Simulation summary

crystal	symmetry	case	theory	remark	result
HfTaMg2	P4/mmm	-	DFT (PBEsol)	-	mean atomic volume 20 A^3/atom
trigonal In5AlAs3P3	P3m1	-	DFT (r2SCAN)	-	volumetric mass density 4.864 g/cm3; average nearest-neighbour interatomic distance 2.543 Å; cell length a 4.193 Å; c 20.60 Å; average nearest-neighbor distance at the 4-coordinate P site 2.548 Å
orthorhombic CaO2	Cmcm	+1.5% equibiaxial strain in (001)	hybrid DFT (HSE06)	-	longest center-to-vertex distance in the Ca coordination polyhedron 2.427 Å; ε_zz (z normal to the (001) plane) -0.662 %
hexagonal Zr5VC2N4	P-6m2	-	PET-OMAD-S (machine-learned potential)	-	K_0 233 GPa
cubic Fe2TaGe	Fm-3m	-	DFT (PBEsol)	-	volumetric mass density 12.09 g/cm3; average nearest-neighbour interatomic distance 2.535 Å; cell length a 5.854 Å; average nearest-neighbor distance at the 8-coordinate Ta site 2.535 Å
Zn3Y	Pm-3m	-	DFT (PBEsol)	-	density of states N(E) averaged over approximately E_F ± 0.2 eV 0.799 states/eV per atom; average Fermi velocity 5.017 10⁵ m/s; direction-averaged Drude plasma frequency 6.200 eV; ρ_0λ averaged over transport directions 7.997 10⁻¹⁶ Ω m²
tetragonal AlCuN	P4/nmm	P = 12 GPa	DFT (PBEsol)	-	frequency of the lowest Γ-point optical mode (negative values denote imaginary frequencies) 111.4 cm^-1
monoclinic FrRbAg2Se2	C2/m	-	PET-MAD-S 1.6+D3(BJ) (machine-learned potential)	-	mean atomic volume 31 A^3/atom
cubic Eu2FeH6	Fm-3m	+0.5% equibiaxial strain in (001)	MACE-MPA-0 (machine-learned potential)	-	frequency of the lowest Γ-point optical mode (negative values denote imaginary frequencies) 113.3 cm^-1
tetragonal LuRh2PtB	P4/mmm	-	PET-OMat-S (machine-learned potential)	without LO-TO splitting	top zone-centre optical mode 587 cm^-1
orthorhombic ordered Hf0.75Ti0.25O2	Immm	constrained to the Hf3SiO8 lattice	DFT (PBEsol)	doubtful: two programs disagree under PBEsol	static dielectric constant 40
cubic MnRhPtAl	F-43m	-	DFT (PBEsol)	-	E_f -0.7 eV atom⁻¹
InGa3P2Sb2	R3m	+4.5% shear strain between [11-20] and [1-100]	PET-OMAD-S (machine-learned potential)	without LO-TO splitting	top zone-centre optical mode 344 cm^-1
Heusler TiCo2Si	-	-	HSE12	doubtful	calculated electronic band gap 0.0 eV
rhombohedral In4GaP2Sb3	R3m	-1% equibiaxial strain in (0001)	DFT (r2SCAN)	-	E_strain 2.082 meV/atom; mean in-plane stress σ_∥ (positive = tensile) -1.139 GPa
rhombohedral Pd3Te2	R32	-	DFT (r2SCAN)	-	E_f -0.4 eV atom⁻¹
rhombohedral CaAl2As2	R-3m	-	SevenNet-0 (machine-learned potential)	-	frequency of the lowest Γ-point optical mode (negative values denote imaginary frequencies) 73.38 cm^-1
LaPtI	P-3m1	+2.25% biaxial strain in the (0001) plane, other dimensions held	M06-SX	-	calculated electronic band gap 1.3 eV
Bi4As2Se3	P-3m1	-1% uniaxial strain along [1-100]	mTASK	-	calculated smallest valence-to-conduction band gap at the same k-point 1.127 eV
tetragonal AgGa5Te8	P-42m	-	DFT (r2SCAN)	doubtful	electron effective mass 0.14 m₀
orthorhombic YScGa2	Amm2	-	hybrid DFT (HSE06)	-	frequency of the lowest Γ-point optical mode (negative values denote imaginary frequencies) 101.7 cm^-1
trigonal Pt2AgGa2	P-3m1	-	DFT (PBEsol)	-	density of states N(E) averaged over approximately E_F ± 0.2 eV 0.340 states/eV per atom
SnSi2	Imm2	-	DFT (r2SCAN)	-	volumetric mass density 3.934 g/cm3; average nearest-neighbour interatomic distance 2.439 Å; cell length a 4.106 Å; lattice parameter b 12.33 Å; c 5.833 Å; average nearest-neighbor distance at the 4-coordinate Sn site 2.590 Å
hexagonal TaAuAl	P6_3/mmc	-	r2SCAN+rVV10	doubtful: it includes the strain energy of another functional's geometry	E_f -0.2 eV atom⁻¹